HSE06 predicts that Al replacing Si near the interface of SiO2 on the polar Al0.25Ga0.75N surfaces (N-face (000-1) Al0.25Ga0.75N/a-SiO2 interface 2, site 1.3 Å into the SiO2, bonded to 1 N + 3 O) (remark: one site in one model; shallow levels aren't counted) has a stable charge state q at E_F = E_V (Al0.25Ga0.75N) of 1 e and a stable defect charge state at E_F = E_C of Al0.25Ga0.75N of -1 e.